DFT results

Compound; Space group; System; Method; Result
PtRu2Sc3(110); #123; 9.1 Å film; r2SCAN meta-GGA; vacuum work function 4.07 eV
Cs2Na3LiAs2; Pm; Mg substituting for Na (next to 3 As, 1 Li and 2 Na), 1 in 12; r2SCAN+rVV10; substitution energy E_sub 0.45 eV
ZnCoRhTi; #216; Va_Ti^× defect, 32-atom cell, from the pure elements; DFT (PBEsol); ΔE_f 4.15 eV
CuMo4Nb5(101); #123; 9.4 Å film; MACE-MPA-0 (machine-learned potential); surface energy per unit area 2.70 J/m2
Pt8Fe; -; (100)-oriented slab, about 8 Å thick ({110} on the underlying cubic axes), with Ag for the outermost Pt; HSE06 hybrid DFT; "density of electronic states g(E) within roughly 0.2 eV on either side of the Fermi level 0.364 states/eV per atom; spin polarization P close to the Fermi level -12.91 %; maximum atom-resolved spin moment 3.663 μ_B"
ordered KTe0.5Se1.5; #14; -; HSE06 hybrid DFT; cell volume per atom 38.1 Å³/atom
Al5Rh6Hf; #12; Va_Al^× defect (site 2 of 3), 36-atom cell; DFT (PBEsol); density of electronic states g(E) within roughly 0.4 eV on either side of the Fermi level 0.288 states/eV per atom
IrZrSi(100); #62; 6.5 Å film; r2SCAN meta-GGA; vacuum work function 4.66 eV